Simulation summary

Compound & Space group & System & Functional & E$_{form}$ [eV per atom] \\
\hline
monoclinic Na$_2$LaBiO$_4$ & No. 5 & - & r2SCAN+rVV10 & -2.2 \\
orthorhombic La$_4$O$_4$Se$_3$ & No. 38 & - & DFT-r2SCAN & -3.1 \\
orthorhombic Sc$_6$NiSi$_3$ & No. 47 & treated as non-magnetic & DFT-PBE & -0.6 \\
rhombohedral Tl$_3$SiTe$_3$ & No. 148 & - & DFT-r2SCAN & -0.3 \\
Na3AlP2 & Ibam & - & HSEsol & -0.6 \\
monoclinic BaSrHg$_2$O$_4$ & No. 12 & - & DFT-r2SCAN & -1.8 \\
orthorhombic CuSi$_2$O$_5$ & No. 36 & - & r2SCAN+D4 & -2.4 \\
NaLuO2 & R-3m & - & r2SCAN+rVV10 & -3.1 \\
rhombohedral RbScS$_2$ & No. 166 & - & r2SCAN+rVV10 & -2.0 \\
rhombohedral SnP$_2$S$_6$ & No. 146 & - & HSE06+D3 & -0.4 \\
triclinic K$_3$In$_7$Cl$_{10}$ & No. 1 & - & r2SCAN+rVV10 & -1.3 \\
monoclinic K$_2$C$_2$O$_5$ & No. 5 & - & r2SCANh & -1.7 \\
rhombohedral MnMo$_2$O$_7$ & No. 148 & - & PBE+U & -2.0 \\
Ca3La3Mg2As6 & R3 & - & DFT-r2SCAN & -1.3 \\
tetragonal NiCuAl$_2$ & No. 123 & - & DFT-r2SCAN & -0.5 \\
monoclinic BiCuPdO$_4$ & No. 15 & - & r2SCAN+rVV10 & -1.0 \\
Sc2OsCl2 & P-3m1 & - & DFT-r2SCAN & -1.3 \\
hexagonal Ti$_3$V$_2$Si$_3$ & No. 193 & - & DFT-PBE & -0.8 \\
K3AgO2 & R-3c & - & r2SCAN+rVV10 & -1.1 \\
monoclinic Ba$_2$SiO$_3$(CO$_3$) & No. 4 & - & DFT-r2SCAN & -2.8 \\
orthorhombic Na$_3$NbSe$_4$ & No. 31 & - & DFT-PBE & -1.0 \\
orthorhombic Rb$_2$NiP$_2$ & No. 51 & - & DFT-r2SCAN & -0.5 \\
rhombohedral Sb$_2$TeSe$_2$ & No. 160 & - & HSE06+D3 & -0.2 \\
rhombohedral BeB$_2$O$_3$F$_2$ & No. 146 & - & DFT-PBE & -2.6 \\